Calculated properties

AuFeO₇V₂ (space group C2, monoclinic), ε_biax = +1.5% in the (001) plane, all other strains zero by DFT-PBE → calculated band gap 0.5 eV
AsCuF₄ (space group Cmmm, orthorhombic), pressure: 12 GPa by DFT-PBE → density of states within about 0.2 eV of the Fermi level 0.481 states/eV per atom, spin polarisation near the Fermi level -67.09 %, largest spin moment on one atom 0.214 μB
B₃CVY (space group Pbam, orthorhombic) by DFT-PBE → volume 10 Å³/atom
NbTaW₂ (space group F4̄3m, cubic), pressure: 12 GPa by DFT-PBE → lowest optical phonon at the zone centre (negative if imaginary) 172.7 cm⁻¹
HfN₄Nb₂Ti (space group Pmm2, orthorhombic) by DFT-PBEsol → volume 10 Å³/atom
O₈Si₃Sn (space group C2/m, monoclinic) by rigid-ion Morse (force field) → volume 9 Å³/atom
FeOs₂Sn (space group Fm3̄m, cubic) by DFT-PBEsol (remark: without LO-TO splitting) → top optical phonon 216 cm-1
Ba₃In₂O₆ (space group I4/mmm, tetragonal) by DFT-PBE → hole mass (harmonic mean over directions) 1.039 m_e